Simulation summary

Crystal & Symmetry & Theory & N(E) within ~0.2 eV of E$_{F}$ [states/eV per atom] \\
\hline
CHfN$_{2}$Zr$_{2}$ & I4mm & PBE & 0.248 \\